Calculated properties

TiN (space group Fm-3m), under a constant hydrostatic pressure of 4 GPa, in tension along [111], other stresses relaxed, stress and strain counted from the hydrostatic state; PBEsol (remark: past the first instability in r2SCAN); true tensile stress σ at ε = 32.5%: 106.2 GPa; true tensile stress σ at ε = 35%: 109.7 GPa; true tensile stress σ at ε = 37.5%: 112.5 GPa; true tensile stress σ at ε = 40%: 114.2 GPa; true tensile stress σ at ε = 42.5%: 114.7 GPa; true tensile stress σ at ε = 45%: 113.5 GPa
GaAs (space group F-43m), ordered substitutional alloy with Cd occupying 1/8 of the Ga sites, charge-neutral Ga$_7$CdAs$_8$ cell with F-43m symmetry, under [111] uniaxial tensile stress, remaining stresses zero; PBEsol; true tensile stress σ at ε = 1%: 0.90 GPa; true tensile stress σ at ε = 2.5%: 2.27 GPa; true tensile stress σ at ε = 5%: 4.57 GPa; true tensile stress σ at ε = 7.5%: 6.81 GPa; true tensile stress σ at ε = 10%: 8.87 GPa; true tensile stress σ at ε = 12.5%: 10.5 GPa
Co (space group P6$_3$/mmc), pulled along [2-1-10] under a steady isostatic pressure of 8 GPa, otherwise free to deform, stress and strain zeroed after pressurization; PBEsol; true tensile stress σ at ε = 10%: 14.5 GPa
Al$_2$O$_3$ (space group R-3c), corundum structure, uniaxial tension along [0001], all other stress components relaxed; RPBE (remark: past the first instability in r2SCAN); true tensile stress σ at ε = 15%: 50.6 GPa; true tensile stress σ at ε = 17.5%: 53.2 GPa; true tensile stress σ at ε = 18.8%: 53.0 GPa; true tensile stress σ at ε = 20%: 49.9 GPa
AlN (space group P6$_3$mc), ordered substitutional alloy with C occupying 1/8 of the Al sites, wurtzite, charge-neutral Al$_7$CN$_8$ supercell, space group P3m1, uniaxial tension along [0001], other stress components relaxed; PBEsol; true tensile stress σ at ε = 1%: 2.80 GPa; true tensile stress σ at ε = 2.5%: 7.27 GPa; true tensile stress σ at ε = 5%: 14.9 GPa; true tensile stress σ at ε = 7.5%: 22.2 GPa; true tensile stress σ at ε = 8.8%: 25.2 GPa; true tensile stress σ at ε = 10%: 27.3 GPa
Mo (space group Im-3m), tensile axis [100], superimposed isotropic tension held at 2 GPa, remaining stresses relaxed, with the hydrostatically expanded crystal as the stress and strain reference; RPBE; true tensile stress σ at ε = 1%: 3.51 GPa; true tensile stress σ at ε = 2.5%: 8.44 GPa; true tensile stress σ at ε = 5%: 15.6 GPa; true tensile stress σ at ε = 7.5%: 21.2 GPa; true tensile stress σ at ε = 10%: 25.2 GPa; true tensile stress σ at ε = 11.2%: 26.3 GPa
Si (space group Fd-3m), tensile axis [100], superimposed isotropic tension held at 2 GPa, remaining stresses relaxed, with the hydrostatically expanded crystal as the stress and strain reference; r2SCAN; true tensile stress σ at ε = 30%: 28.6 GPa; true tensile stress σ at ε = 32.5%: 27.8 GPa
ZrO$_2$ (space group P4$_2$/nmc), tetragonal structure, in tension along [001], other stresses relaxed; RPBE (remark: past the first instability in r2SCAN); true tensile stress σ at ε = 5%: 7.02 GPa; true tensile stress σ at ε = 7.5%: 8.79 GPa; true tensile stress σ at ε = 10%: 9.87 GPa; true tensile stress σ at ε = 12.5%: 10.4 GPa; true tensile stress σ at ε = 15%: 10.5 GPa; true tensile stress σ at ε = 17.5%: 10.3 GPa